Task: estimate the PBEsol+SOC result for tetragonal Zr₂As (space group I4/mmm).
Answer: computed VBM–CBM gap 0.0 eV

Task: estimate the HSE06 hybrid DFT result for monoclinic CuBSSe (space group Cc).
Answer: computed VBM–CBM gap 2.4 eV

Task: estimate the HSE06 hybrid DFT result for rhombohedral NbAl₅ (space group R3̄c).
Answer: computed VBM–CBM gap 0.0 eV

Q: What does DD-RSH-CAM give for monoclinic Li₂CdSnSe₂Te₂ (space group C2) (using the Li₂CdGeSe₂Te₂ cell parameters)?
A: The computed VBM–CBM gap is 2.2 eV.

Q: What does HISS give for WMo2 (space group Cmmm)?
A: The computed VBM–CBM gap is 0.0 eV.

Task: estimate the HSE06+D3(BJ) result for Au2P2Se3S (space group Cm) (remark: doubtful).
Answer: computed VBM–CBM gap 0.4 eV

Task: estimate the DD-RSH-CAM result for triclinic Cu₂HgBrCl₂I (space group P1) (ε_biax = +0.8% in the (001) plane).
Answer: computed VBM–CBM gap 2.9 eV

Task: estimate the SCAN+rVV10 result for orthorhombic Pb₂MgSnS₄ (space group Pmm2) (using the Pb₂CdSnS₄ cell parameters) (remark: doubtful: so small a gap may close between the k-points).
Answer: computed VBM–CBM gap 0.0 eV